First-principles data

the aqueous etch step in which acetic acid breaks the In-As bond of the InAs model cluster In(OH)2(H2O)-AsH2 (explicit solvation by 3 extra H2O, etchant conc. 1 M, alternate mechanism to the lowest found, via initial addition of the new ligand to the metal) was studied in ωB97M-V/C-PCM//B3LYP-D4 (remark: this method missed its lab check; the vibrations don't confirm a saddle; the metal has fewer neighbors than in many solids, so may react far more easily than its film; the metal may hold too few waters; ωB97M-V's barriers on metals are below measured ones), where its activation free energy at 25 °C (largest rise from the reactants or any earlier minimum) equals 125.7 kJ/mol.

Within PBEsol ΔSCF on HSE06 geometries, a Si atom (bonded to 3 O at 1.61 to 1.64 Å and 1 C at 1.87 Å; 3.8 Å from the defect's centre; 1.2 Å into the amorphous SiO2 from the interface at the C face (000-1) of 4H-SiC) at interstitial H (charge +1; at the interface at the C face (000-1) of 4H-SiC) in a stack of SiO2 on the basal planes of 4H-SiC (remark: atoms' shifts narrowly missed their lab check; one small model of the interface; the frozen core made Si's shifts 12% too large in test molecules; includes this model's interface dipole) is found to have an E_B(Si 2p) − ⟨E_B⟩(Si 2p inside defect-free 4H-SiC) of 2.27 eV, a Si 2p initial-state shift with respect to the average binding energy in the interior of the 4H-SiC without the defect of 1.37 eV and a final-state term of ΔBE(Si 2p) vs. avg. BE inside defect-free 4H-SiC of 0.90 eV.

Within PBE0-D3(BJ)//ωB97X-D3(BJ), the gas-phase dissociative ionization e⁻ + Zr(NH2)2(NMe2)2 → Zr(NH2)2(NMe2)⁺ + NMe2 + 2 e⁻ (remark: not checked against measurements) is found to have a thermochemical threshold at 0 K of 9.06 eV.

Within r²SCAN-D4//ωB97X-D3(BJ), the gas-phase reaction CH3CH2OH + Si(OCH3)(OSiH3)3 → CH3OH + Si(OSiH3)3(OCH2CH3) (second reactant: a molecular model of a methoxy group; surface modeled: silica) (remark: not checked against measurements) is found to have a ΔH‡ (298 K, singlet path, vs. separated reactants) of 60.3 kJ/mol.

MnP-type NiSi(010) with a thin melt-quenched Ta overlayer (surface cell of 114 Å², layer of 26 atoms/nm², ensemble average over 2 samples) was studied in DFT (r2SCAN) (remark: not checked against measurements; a learned potential made the layer; so thin a layer can crystallize, which makes the result depend on the cell), where its k∥-conserving fraction of electron reflection equals 0.37 and its interband share of electron reflection equals 0.59.

the aqueous conversion of [In(C6H5N3)(H2O)5]³⁺ (octahedral, singlet, ligand bound by 1 ring N, protonated at ring N) to [In(C6H5N3)(H2O)7]³⁺ (square antiprismatic, singlet, ligand bound by 1 ring N, protonated at ring N) (balanced by liquid water; ligand, in any protonation state: benzotriazole) was studied in LC-ωPBE-D3(BJ)/SMD//B3LYP-D4 with no outer waters (remark: not checked against measurements), where its standard free energy change ΔG° at 25 °C equals 48.5 kJ/mol.

The reaction O-H* + MoO2Cl2 → O-MoO2Cl* + HCl at a full inhibitor layer of butyltrihydroxysilane (bound by Si(nBu)(OH)3 + OH* → SiC4H11O3* + H2O; 3.6 per nm²) on a-Al2O3 with a surface OH coverage of 7.2 per nm² (A = 1.11 nm², P = 10 Pa) was studied in transition-state theory on optB88-vdW//r²SCAN+rVV10 (remark: not checked against measurements; from a constrained structure, not a true saddle; one patch of a glass that a learned potential made; the separated products may be too high; the slab has a lower form; with estimated vibrations), where its log10 of the site-normalised net rate (s⁻¹) at 250 °C, parallel reactions not considered equals -3.6, its log10 of the site-normalised net rate (s⁻¹) at 400 °C, parallel reactions not considered equals -2.9 and its log10 of the site-normalised net rate (s⁻¹) at 550 °C, parallel reactions not considered equals -2.3.

Within LAK on r²SCAN geometries, a Ga atom (bonded to 5 O at 1.84 to 2.10 Å) in amorphous InGaZnO_x (In/Ga/Zn molar ratio 3/1/2) (defect-free, melt-quenched sample 2) (remark: such values missed their lab check; a learned potential made the glass) is found to have a ⁷¹Ga quadrupole coupling C_Q (eQV_zz/h) of 12.5 MHz.